Calculated properties

LAK on r²SCAN geometries run on Ga2O3 in the amorphous phase, O atom (bonded to 3 Ga; 3.40 Å from the defect) at interstitial H (charge +1; as a hydroxyl; nearest metals Ga at 2.3 Å, Ga at 2.4 Å, Ga at 2.5 Å, Ga at 2.7 Å and Ga at 3.1 Å) (remark: such values missed their lab check; a learned potential made the glass) finished: ¹⁷O C_Q = 6.82 MHz
DFT (r2SCAN) run on amorphous 1:1:2 indium-gallium-zinc oxide, O atom (bonded to 2 In and 2 Zn at 1.95 to 2.14 Å), pristine, quenched model 1 (remark: such values missed their lab check; a learned potential made the glass) finished: ¹⁷O C_Q = -1.90 MHz, electric field gradient asymmetry parameter = 0.84
LAK on r²SCAN geometries run on amorphous 1:3:6 indium-gallium-zinc oxide, O atom (neighbours Zn at 1.86 Å (which has 3 O), Ga at 1.90 Å (4 O), Zn at 1.99 Å (4 O), Zn at 2.07 Å (3 O); 2.73 Å from the defect) at an O vacancy holding one H (charge +1; as H on metal; the missing O was bonded to 1 Ga and 2 Zn; nearest metals Ga at 1.8 Å, Zn at 1.9 Å, Zn at 2.3 Å, Zn at 2.6 Å and Ga at 3.3 Å) (remark: such values missed their lab check; a learned potential made the glass; the sign means little, as η is near 1) finished: ¹⁷O C_Q = 1.73 MHz, electric field gradient asymmetry parameter = 0.99
HSE06 on r²SCAN geometries run on amorphous InGaZnO4 (cooled at 270 K/ps), O atom (bonded to 3 In and 1 Zn at 2.10 to 2.28 Å), defect-free, quenched sample 2 (remark: such values missed their lab check; a learned potential made the glass) finished: ¹⁷O C_Q = -3.57 MHz
DFT (r2SCAN) run on amorphous In-Ga-Zn oxide (In:Ga:Zn = 10:1:1), O atom (neighbours Zn at 1.91 Å (which has 4 O), In at 2.04 Å (5 O), In at 2.10 Å (5 O); 3.45 Å from the defect) at an O vacancy holding one H (charge -1; as H on metal; the missing O was bonded to 2 In and 1 Ga; nearest metals Ga at 2.0 Å, In at 2.7 Å, In at 3.0 Å, In at 3.1 Å and In at 3.4 Å) (remark: such values missed their lab check; a learned potential made the glass; it may ionize in a larger cell; metals trap two of the electrons, and in HSE06 such forms are almost never as stable as charge +1; includes a lasting rearrangement of the glass) finished: ¹⁷O C_Q = 5.28 MHz, electric field gradient asymmetry parameter = 0.49
DFT (r2SCAN) run on amorphous In-Ga-O with In:Ga = 1:2, O atom (bonded to 2 In and 2 Ga; 3.29 Å from the defect) at an O vacancy holding two H (charge +2; as one H on metal and a hydroxyl; the missing O was bonded to 1 In and 2 Ga; nearest metals Ga at 1.8 Å, In at 2.1 Å, Ga at 2.2 Å, In at 3.3 Å and Ga at 3.6 Å) (remark: such values missed their lab check; a learned potential made the glass; the structure isn't a minimum in HSE06) finished: ¹⁷O C_Q = -1.66 MHz, electric field gradient asymmetry parameter = 0.86
HSE06 on r²SCAN geometries run on amorphous 2:3:1 indium-gallium-zinc oxide, O atom (bonded to 1 In and 2 Ga; 3.93 Å from the defect) at an O vacancy holding one H (charge +1; as H on metal; the missing O was bonded to 2 In and 1 Ga; nearest metals Ga at 1.7 Å, In at 2.1 Å, In at 3.3 Å, In at 3.5 Å and Ga at 3.6 Å) (remark: such values missed their lab check; a learned potential made the glass) finished: ¹⁷O C_Q = 5.99 MHz
DFT (r2SCAN) run on In2O3 in the amorphous phase, O atom (bonded to 3 In at 2.10 to 2.13 Å), pristine, quenched model 4 (remark: such values missed their lab check; a learned potential made the glass) finished: ¹⁷O C_Q = 4.82 MHz, electric field gradient asymmetry parameter = 0.15
HSE06 on r²SCAN geometries run on amorphous In-Ga-Zn oxide (In:Ga:Zn = 2:2:1), O atom (bonded to 3 Ga; 2.38 Å from the defect) at interstitial H (charge -1; as H on metal; nearest metals Ga at 1.7 Å, Zn at 1.8 Å, Zn at 2.7 Å, Ga at 3.0 Å and Ga at 3.1 Å) (remark: such values missed their lab check; a learned potential made the glass; usually not the lowest form at this charge) finished: ¹⁷O C_Q = 4.77 MHz
HSE06 on r²SCAN geometries run on amorphous 1:1:4 indium-gallium-zinc oxide, O atom (bonded to 1 In, 1 Ga and 1 Zn at 1.85 to 1.99 Å), pristine, quenched model 3 (remark: such values missed their lab check; a learned potential made the glass) finished: ¹⁷O C_Q = 5.55 MHz
HSE06 on r²SCAN geometries run on amorphous 5:1:3 indium-gallium-zinc oxide, O atom (bonded to 3 In and 1 Zn; 3.35 Å from the defect) at interstitial H (charge +1; as a hydroxyl; nearest metals In at 2.6 Å, Zn at 2.6 Å, In at 2.6 Å, In at 2.6 Å and In at 2.7 Å) (remark: such values missed their lab check; a learned potential made the glass; the sign means little, as η is near 1) finished: ¹⁷O C_Q = 1.46 MHz
HSE06 on r²SCAN geometries run on amorphous 1:4:1 indium-gallium-zinc oxide, O atom (bonded to 2 Ga and 1 Zn; 3.47 Å from the defect) at an O vacancy holding one H (charge +1; as H on metal; the missing O was bonded to 3 Ga; nearest metals Ga at 1.8 Å, Ga at 2.0 Å, Ga at 2.2 Å, Ga at 3.1 Å and Zn at 3.1 Å) (remark: such values missed their lab check; a learned potential made the glass) finished: ¹⁷O C_Q = 5.47 MHz
DFT (r2SCAN) run on amorphous 1:2:1 indium-gallium-zinc oxide, O atom (bonded to 2 In and 1 Ga at 1.89 to 2.18 Å), pristine, quenched model 2 (remark: such values missed their lab check; a learned potential made the glass) finished: ¹⁷O C_Q = 6.13 MHz, electric field gradient asymmetry parameter = 0.69
DFT (r2SCAN) run on amorphous In-Ga-Zn oxide (In:Ga:Zn = 3:1:2), O atom (bonded to 3 In; to 3 In and 1 Zn without the defect; 3.56 Å from the defect) at interstitial H (charge +1; as a hydroxyl; nearest metals Zn at 2.2 Å, Ga at 2.5 Å, In at 2.6 Å, In at 2.9 Å and In at 2.9 Å) (remark: such values missed their lab check; a learned potential made the glass) finished: ¹⁷O C_Q = 3.92 MHz, electric field gradient asymmetry parameter = 0.58
HSE06 on r²SCAN geometries run on amorphous In-Ga-Zn oxide (In:Ga:Zn = 3:1:1), O atom (bonded to 3 In and 1 Ga; 2.60 Å from the defect) at an O vacancy holding one H (charge -1; as H on metal; the missing O was bonded to 3 In and 1 Ga; nearest metals Ga at 1.4 Å, In at 2.0 Å, In at 2.5 Å, In at 3.6 Å and Ga at 3.9 Å) (remark: such values missed their lab check; a learned potential made the glass; metals trap two of the electrons, and in HSE06 such forms are almost never as stable as charge +1) finished: ¹⁷O C_Q = -2.97 MHz
DFT (r2SCAN) run on amorphous In-Ga-O with In:Ga = 1:1, O atom (bonded to 3 In and 1 Ga; to 2 In and 1 Ga without the defect; 2.51 Å from the defect) at an O vacancy holding two H (charge 0; as two H on metals; the missing O was bonded to 1 In and 2 Ga; nearest metals Ga at 1.9 Å, Ga at 2.0 Å, In at 2.2 Å, In at 3.2 Å and Ga at 3.2 Å) (remark: such values missed their lab check; a learned potential made the glass) finished: ¹⁷O C_Q = 1.93 MHz, electric field gradient asymmetry parameter = 0.89